DFT results

Formula	Space group	Method	K0 [GPa]
Ba3Ta6Si4O26	P-62m	r2SCAN	112
CrPdPt2	No. 123	r2SCAN	209
Ba2SrF8	No. 12	r2SCAN	58
SrLa2In2	No. 127	r2SCAN	40